Simulation summary

formula & symmetry & system & theory & remark & result \\
\hline
TaWC2 & R-3m & +0.8% uniaxial strain parallel to [1-100] & PET-OMat-S (machine-learned potential) & - & V/N 11 Å³ per atom \\
W2MoO9 & Cmmm & ε_biax = -1.6% in the (001) plane & PET-OMAD-S (machine-learned potential) & - & ΔE vs. the undeformed cell 10.99 meV/atom; average in-plane stress (tensile positive) -7.539 GPa \\
Ag2HfWO6 & C2 & - & DFT-PBE & - & D_calc 6.693 g/cm³; mean distance to the closest neighbouring atom 1.983 Å; a-axis lattice constant 5.533 Å; b-axis length 9.487 Å; c-axis length 6.621 Å; β (conventional cell) 105.8 ° \\
C14 Laves phase NbFe2 & P6_3/mmc & - & WC & - & density of states within about 0.4 eV of the Fermi energy 1.395 states/eV per atom; electron spin polarization in an energy window around EF -4.97 %; maximum site-projected spin moment 1.292 Bohr magnetons \\
SnSiO4 & Cmmm & - & DFT-PBE & - & calculated VBM–CBM gap 2.1 eV \\
copper aluminum telluride & P3m1 & ε_biax = -0.5% in the (0001) plane & DFT-PBEsol & - & V/N 27 Å³ per atom \\
CuIn2SnO6 & P-6m2 & - & DFT (r2SCAN) & - & magnetic moment per atom 0.1 μ_B/atom \\
Li2ZnHfH8 & P-1 & at 5 GPa & PBE0 & - & calculated VBM–CBM gap 3.6 eV \\
YSc2InN4 & Pmm2 & +1% biaxial strain in the (001) plane & rSCAN & - & V/N 13 Å³ per atom \\
In4PAs2Sb & R3m & ε_biax = -0.75% in the (0001) plane & GFN1-xTB (tight binding) & - & ΔE vs. the undeformed cell 0.802 meV/atom; average in-plane stress (tensile positive) -0.604 GPa \\
AgAuSn8 & C222 & - & DFT-PBEsol & - & V/N 26 Å³ per atom \\
Fe5Pt2Ni3 & P4/mmm & ε_biax = +0.5% in the (001) plane & DFT-PBEsol & - & density of states within about 0.2 eV of the Fermi energy 0.748 states/eV per atom; electron spin polarization in an energy window around EF -50.24 %; maximum site-projected spin moment 2.736 Bohr magnetons; ΔE vs. the undeformed cell 0.554 meV/atom; average in-plane stress (tensile positive) 1.481 GPa \\
perovskite Ti3AlC & - & - & DFT (LDA) & - & density of states within about 0.2 eV of the Fermi energy 0.610 states/eV per atom \\
Cu2InGaSe4 & I-4 & - & PBE+D3(BJ) & - & V/N 23 Å³ per atom \\
InAl4Sb5 & R3m & - & DFT-PBEsol & - & calculated VBM–CBM gap 0.8 eV \\
Pt4B3 & C2/c & at the lattice parameters of Ni4B3 & DFT-PBEsol & - & mean distance to the closest neighbouring atom 1.932 Å; ⟨d⟩ from the Pt site to its 5 NNs 2.097 Å \\
indium monotelluride & I4/mcm & - & DFT-PBE & - & lowest zone-center optical phonon frequency (negative if imaginary) -72.77 1/cm \\
HfSnO4 & P2/c & ε_biax = -1.2% in the (010) plane & SevenNet-l3i5 (machine-learned potential) & - & V/N 14 Å³ per atom \\
Hf3Zr3Al6C10 & P-3m1 & -1% uniaxial strain parallel to [0001] & DFT-PBEsol & - & V/N 12 Å³ per atom \\
zinc & Fmmm & - & DFT (r2SCAN) & doubtful & average Fermi velocity 15.83 10⁵ m/s \\
AuLi & Pm-3m & at the lattice parameters of PdLi & DFT-PBEsol & - & mean distance to the closest neighbouring atom 2.559 Å; ⟨d⟩ from the Au site to its 8 NNs 2.559 Å \\
Sr2TiSnO6 & Fm-3m & ε_biax = +2% in the (001) plane & DFT-PBE & - & effective mass of electrons 2.52 m₀ \\
CdGa2GeN4 & I-4 & -1.5% biaxial strain in the (001) plane & SevenNet-l3i5 (machine-learned potential) & - & ΔE vs. the undeformed cell 3.635 meV/atom; average in-plane stress (tensile positive) -3.124 GPa \\
In3AlN4 & P3m1 & - & DFT-PBEsol & doubtful: the gap is so narrow that the bands may be crossed or inverted & calculated direct band gap 0.105 eV \\